DFT results

(Lu, Nb)-codoped t-HfO2 (P42/nmc) with dopants on 12.5% and 12.5% of cation sites, respectively, σ = 0, single SQS configuration, Hf24Lu4Nb4O64
functional: r²SCAN+rVV10
effective coordination number of lutetium: 7.7
mean bond length of lutetium atoms: 2.278 Å
effective coordination number of hafnium: 6.7
mean bond length of hafnium atoms: 2.139 Å
effective coordination number of niobium: 4.3
mean bond length of niobium atoms: 1.918 Å

(Lu, Nb):HfO2, antipolar orthorhombic Pbca, Lu/(all cations) = 6.25%, Nb/(all cations) = 6.25%, σ = 0, single SQS configuration, Hf28Lu2Nb2O64
functional: r²SCAN+rVV10
effective coordination number of lutetium: 6.9
mean bond length of lutetium atoms: 2.227 Å
effective coordination number of hafnium: 6.8
mean bond length of hafnium atoms: 2.133 Å
effective coordination number of niobium: 6.7
mean bond length of niobium atoms: 2.052 Å